| Compound | Space group | Functional | Remark | Result |
|---|---|---|---|---|
| Co3Sn2Se2 | R-3m | r²SCAN | - | states at Fermi level with spin-orbit coupling 0.30 per eV per atom |
| HfTaMn2Ir2Al2 | P-4m2 | r²SCAN | metallic, and in good metals electrons carry most of the heat | bulk over shear modulus 2.80; longitudinal sound speed 4.60 km/s; transverse sound speed 2.26 km/s; mean sound speed 2.54 km/s; Debye temperature 304 K; minimum lattice thermal conductivity 0.82 W/(m K) |
| Ca-Pd-Al compound Ca2PdAl | R3m | r2SCAN+rVV10 | - | width of hyperbolic range 0.00 eV; mean interband ε2 from 800 to 2500 nm 18 |
| lanthanum iron silicide (LaFeSi2) | Cmcm | r²SCAN | - | formation energy -0.58 eV per atom |